Simulation summary

With vdW-DF3-opt2, we obtain for Nb5Sb4 (I4/m) a net spin moment of 0.00 μB/atom.